| Crystal | Space group | System | Functional | Remark | Result |
|---|---|---|---|---|---|
| wurtzite AlN | P63mc | Fe on Al's site, neutral, 5 unpaired electrons | DFT-r2SCAN | - | shortest Fe–N distance around Fe (×3) 1.96 Å; radial force constant k_r between Fe and each of its 3 nearest N neighbours 8.7 eV/Å²; d(Fe–N) for the 4th nearest N atom 1.97 Å; spring constant along the line from iron to the 4th closest nitrogen atom 7.4 eV/Å² |
| unmodified ruthenium (0001) | - | ordered monolayer of the alcohol C4H10O (R-OH → RO* + ½ H2, R = butyl), coverage 3.97 molecules nm⁻², 1 per surface cell | optB88-vdW on rev-vdW-DF2 geometries | not checked against measurements; noisy by about 0.05 eV | WF of the uncoated surface 5.32 eV |